Formula	Symmetry	Method	Remark	Result
LiSbTe2	P4mm, no. 99	PBEsol	doubtful: the cell is unstable against strain in DFT	elastic constant C11 76.93 GPa; elastic constant C12 35.42 GPa; elastic constant C13 13.65 GPa; elastic constant C33 44.42 GPa; elastic constant C44 -37.84 GPa
MgZr2Pd3	P4/mmm, no. 123	PET-OMat-S (machine-learned potential)	-	elastic constant C11 78.67 GPa; elastic constant C12 105.8 GPa; elastic constant C13 97.77 GPa; elastic constant C33 126.8 GPa; elastic constant C44 41.06 GPa
B4P2NSb	P-4m2, no. 115	GFN1-xTB (tight binding)	-	elastic constant C11 370.5 GPa; elastic constant C12 49.21 GPa; elastic constant C13 106.0 GPa; elastic constant C33 310.3 GPa; elastic constant C44 -5259 GPa
SbAl3BAs5	R3m	PET-OMat-S (machine-learned potential)	-	elastic constant C11 94.59 GPa; elastic constant C12 39.75 GPa; elastic constant C13 34.21 GPa; elastic constant C33 121.2 GPa; elastic constant C44 -33.30 GPa
KVBr6	F-43m	PET-MAD-S 1.6 (machine-learned potential)	-	elastic constant C11 8.44 GPa; elastic constant C12 14.83 GPa; elastic constant C44 -0.66 GPa; highest zone-centre vibration of the computed cell 213.7 cm⁻¹
Ni2Cu2Sn	I4mm, no. 107	MACE-MPA-0 (machine-learned potential)	-	elastic constant C11 130.5 GPa; elastic constant C12 139.7 GPa; elastic constant C13 108.5 GPa; elastic constant C33 206.9 GPa; elastic constant C44 60.29 GPa
MgSn2GeO4	I4mm, no. 107	rVV10	doubtful: the cell is unstable against strain in DFT	elastic constant C11 176.1 GPa; elastic constant C12 -1.62 GPa; elastic constant C13 10.68 GPa; elastic constant C33 28.29 GPa; elastic constant C44 -3.10 GPa
KMg4P3	P4/mmm, no. 123	PBEsol	-	elastic constant C11 92.98 GPa; elastic constant C12 14.33 GPa; elastic constant C13 7.97 GPa; elastic constant C33 44.30 GPa; elastic constant C44 -0.19 GPa